crystal; system; theory; remark; result
bare hexagonal La2O3(0001); "surface O atom (bonded to 4 La; 0.9 Å below the adsorbate-free surface's top heavy atom) beside reacted SiMe3Cl (split into C3H9Si (on O) and Cl (on La)), coverage 0.83 per nm²"; r2SCAN ΔSCF on r2SCAN+rVV10 geometries; "its lab check passed, but had no case like this; the substrate's O line converged slowly; other products may be lower; a little less sure, as it converged slowly"; "ΔE_B(O 1s) relative to the substrate line -0.09 eV; screening component of the substrate-referenced oxygen 1s binding-energy shift 0.13 eV"
hydroxylated α-Al2O3(0001), with 15.3 bridging OH per nm²; "O atom (in CH3AlClO3; bonded to C and O; accepting an H bond from O) of the adsorbed product of the step O-AlMeCl* + O3 → O-AlCl(OOOMe)* (earlier: AlMe2Cl monomer binds at O-H and loses Me as CH4), coverage 0.73 per nm²"; r2SCAN ΔSCF on r2SCAN+rVV10 geometries; "not checked against measurements; the product may have lower forms; less sure, as electrons probably drifted into a level that the hole pulls down"; "O 1s core-electron binding energy shift (ΔCEBE) relative to O bound to O in an isolated O3 molecule -4.32 eV; O 1s final-state shift with respect to O bound to O in gas-phase O3 -2.01 eV"
a-Al2O3-coated a-SiO2; "O atom (bonded to 3 Al at 1.73 to 1.88 Å; 3.7 Å from the defect's centre; 5.4 Å into the amorphous Al2O3 from the other interface) at an O vacancy (charge 0; 4.4 Å into the amorphous Al2O3 from the interface) in a stack"; r2SCAN ΔSCF on HSE06 geometries; "atoms' shifts narrowly missed their lab check; one small model of the interface; includes a wider rearrangement of the stack; atoms move off their sites"; O 1s core-level shift relative to the same atom in the defect-free structure 0.74 eV
In-Ga-Zn oxide (amorphous, 1:4:1 metal atomic ratio); O atom (neighbours Ga at 1.91 Å (which has 6 O), Zn at 1.99 Å (5 O), In at 2.10 Å (6 O)), defect-free, quenched sample 4; HSE06 ΔSCF on r2SCAN geometries; "not checked against measurements; a learned potential made the glass"; core-electron binding energy shift ΔCEBE of O 1s from the O mean in the defect-free film -1.01 eV
film of HfO2 on SiO2-covered Si(110); "O atom (bonded to 4 Hf at 2.03 to 2.77 Å; 2.6 Å from the defect's centre; 1.1 Å into the amorphous HfO2 from the SiO2/HfO2 interface nearest the channel's upper face) at an O vacancy (charge 0; 1.5 Å into the amorphous HfO2 from the SiO2/HfO2 interface nearest the channel's upper face) in a stack"; r2SCAN ΔSCF on HSE06 geometries; "atoms' shifts narrowly missed their lab check; one small model of the interface; includes this model's interface dipole"; O 1s core-level shift (CLS) referenced to the mean binding energy within the a-SiO2 on the channel's upper side in the absence of the defect -1.27 eV
0.25 ML O(hcp)/Ru(0001)-(2×2); "O atom (bonded to H and C; donating an H bond to O) of intact adsorbed 2,2,6,6-tetramethyl-3,5-heptanedione (enol), coverage 0.57 per nm²"; PBEsol ΔSCF on r2SCAN+rVV10 geometries; not checked against measurements; core-level O 1s binding-energy shift (relative to O bonded to H and C in gaseous Hthd, after adding the adsorbate-free surface's work function) -0.38 eV
amorphous gallium-zinc oxide (1:1 Ga:Zn); "O atom (of a hydroxyl; neighbours Ga at 1.83 Å (which has 4 O), Ga at 1.92 Å (5 O); H at 1.013 Å; 1.01 Å from the defect) at interstitial H (charge +1; as a hydroxyl; nearest metals Zn at 2.5 Å, Ga at 2.5 Å, Ga at 2.5 Å, Ga at 2.6 Å and Zn at 2.8 Å)"; LAK ΔSCF on r2SCAN geometries; "a learned potential made the glass; includes a lasting rearrangement of the glass; without the cell's charged background, about 0.2 eV higher per unit of positive charge"; core-electron binding energy shift ΔCEBE of O 1s from the O mean in the defect-free film 1.37 eV
SiO2 on strained Si0.5Ge0.5(001) lattice-matched in plane to Si; "O atom (bonded to 2 Si at 1.62 Å with an angle of 148°; 2.4 Å from the defect's centre; 5.5 Å into the amorphous SiO2 from the other interface) at an O vacancy (charge 0; 4.5 Å into the amorphous SiO2 from the interface) in a stack"; HSE06 ΔSCF; "atoms' shifts narrowly missed their lab check; one small model of the interface; the alloy is an ordered stand-in"; O 1s core-level shift relative to the same atom in the defect-free structure -0.11 eV